Computed values

Calculations on Si substituting for As (site 2 of 3) in In5PAs3Sb in C2 (1 in 9) with r²SCAN+SOC yield a calculated HOMO-LUMO gap of 0.000 eV.

Calculations on Zr-site Ta in ZrSnSe4 in Pmn21, #31 (1 in 4) with rev-vdW-DF2 yield a calculated HOMO-LUMO gap of 0.000 eV.

Calculations on CdSn3Se4 in R-3m, #166 with LDA yield a calculated HOMO-LUMO gap of 0.055 eV.

With r2SCAN, we obtain for a neutral Si interstitial in GeSi13 in R3, #146 (28-atom cell) a calculated HOMO-LUMO gap of 0.000 eV.

With HSE06, we obtain for Sr-site Lu in strontium peroxide in Cmcm, #63 (1 in 12) a calculated HOMO-LUMO gap of 2.930 eV, a net μ_spin per cell of 1 μ_B and a maximum site-projected spin moment of 0.498 μ_B.

Calculations on Mo-site Mg (site 1 of 2) in alpha-nickel molybdate in C2/m, #12 (1 in 4) with N12 yield a calculated HOMO-LUMO gap of 0.159 eV.

With PBEsol, we obtain for a neutral Mn-on-Po antisite in Ba2PoMnO6 in Fm-3m (40-atom cell) (remark: not the ground state) a calculated HOMO-LUMO gap of 0.000 eV.

With HSE06, we obtain for Te-site I (site 4 of 7) in Cd2Hg4ZnTe7 in Cm, #8 (1 in 21) a calculated HOMO-LUMO gap of 0.000 eV.

With SOGGA, we obtain for vanadium-site Ti (next to 3 F and 3 O) in V4O3F5 in Imm2, #44 (1 in 12) a calculated HOMO-LUMO gap of 0.000 eV.

Calculations on Cd4Hg2S3Te3 in P1, #1 with TPSS yield a calculated HOMO-LUMO gap of 0.023 eV.

Calculations on ordered GeS0.25Te0.75 in Cm, #8 with LDA yield a calculated HOMO-LUMO gap of 0.165 eV.

Calculations on a neutral Sb vacancy (site 2 of 7) in Ga7AlAsSb7 in R3m (48-atom cell) with LDA yield a calculated HOMO-LUMO gap of 0.000 eV.

Calculations on ordered Ga0.25Al0.75As0.25Sb0.75 in P3m1, #156 with PBEsol yield a calculated HOMO-LUMO gap of 0.000 eV.

With HSE06, we obtain for a neutral Ga vacancy (site 2 of 2) in Sc3Ga3Al2N8 in Cmm2 (32-atom cell) a calculated HOMO-LUMO gap of 0.914 eV, a net μ_spin per cell of 3 μ_B and a maximum site-projected spin moment of 0.694 μ_B.

With HSE06, we obtain for Co substituting for Si in ZnSiO3 in Ibam (1 in 8) a calculated HOMO-LUMO gap of 2.528 eV, a net μ_spin per cell of 5 μ_B and a maximum site-projected spin moment of 3.266 μ_B.

Calculations on Cu-site Ca in stannite copper cadmium tin sulfide (25% Ca) with HSE06 yield a calculated HOMO-LUMO gap of 0.000 eV.